DFT results

La6LuScO2 (space group Fm-3m, No. 225), biaxially strained by -0.5% in the (001) plane | DFT-r2SCAN (remark: without LO-TO splitting) | highest zone-center phonon frequency: 316 cm⁻¹